Compound, System, Functional, Remark, RA_↑ [fΩ m²], Spin-down areal resistance [fΩ m²]
Co at the Σ27 (115)[1-10] symmetric tilt grain boundary in fcc Cu, "substituting for Cu, 1.0 solute atoms per nm²", PBEsol + Landauer transport, the same calculation in r2SCAN missed its lab check on pure metals' clean boundaries; may depend on the cell's size; the solute hardly binds there; the solute's site lies off the boundary plane; what a magnetic solute adds depends strongly on the functional; may not be converged; the boundary changed form in its last relaxation, 0.254, 0.627
Ni at the Σ5 (210)[001] symmetric tilt grain boundary in fcc Rh, "substituting for Rh, 6.19 solute atoms per nm²", LDA + Landauer transport, the same calculation in r2SCAN missed its lab check on pure metals' clean boundaries; the solute changed the boundary's structure; what a magnetic solute adds depends strongly on the functional; the functionals differ on the solute's moment; may not be converged; its magnetic state is unsure, 0.807, 0.807
Co at the Σ7 (21-30)[0001] symmetric tilt grain boundary in hcp Ru, "substituting for Ru, 3.28 solute atoms per nm²", LDA + Landauer transport, the same calculation in r2SCAN missed its lab check on pure metals' clean boundaries; what a magnetic solute adds depends strongly on the functional; the functionals differ on the solute's moment; may not be converged, 1.11, 1.25
Mn on the Ru site at the Σ3 (112)[11̄0] symmetric tilt grain boundary of CsCl-type RuAl, solute concentration per unit boundary area: 4.59 nm⁻², PBEsol + Landauer transport, the same calculation in r2SCAN missed its lab check on pure metals' clean boundaries; the solute changed the boundary's structure; what a magnetic solute adds depends strongly on the functional; may not be converged, 2.57, 3.20
Mn substituting for Al at the Σ3 (111)[1-10] symmetric tilt grain boundary in CsCl-type NiAl, 1.76 solute atoms per nm², LDA + Landauer transport, the same calculation in r2SCAN missed its lab check on pure metals' clean boundaries; what a magnetic solute adds depends strongly on the functional; may not be converged, 1.42, 1.96
Mn-decorated Σ5 (210)[001] symmetric tilt GB in face-centred cubic Ir, "on Ir sites, solute coverage 1.21 atoms/nm²", PBEsol + Landauer transport, the same calculation in r2SCAN missed its lab check on pure metals' clean boundaries; what a magnetic solute adds depends strongly on the functional; may not be converged, 0.964, 0.992
"[11̄00](112̄3) symmetric tilt GB (tilt axis, then GB plane) in hcp Ti", -, LDA + Landauer transport, the same calculation in r2SCAN missed its lab check; may depend on the cell's size; its magnetic state is unsure, 8.29, 8.29
Σ13 (320) twin boundary in B20 CoSi, -, r2SCAN + Landauer transport, "this method missed its lab check on pure metals' clean boundaries; sensitive to the cell, as the crystal has few channels; may not be converged", 188, 100
Mn at the Σ3 [11̄0] symmetric tilt grain boundary with (111) boundary plane in bcc Mo, "on Mo sites, solute coverage 5.82 atoms/nm²", LDA + Landauer transport, the same calculation in r2SCAN missed its lab check on pure metals' clean boundaries; the functionals differ widely on the added resistance; what a magnetic solute adds depends strongly on the functional; the functionals differ on the solute's moment; may not be converged; its magnetic state is unsure, 2.18, 2.18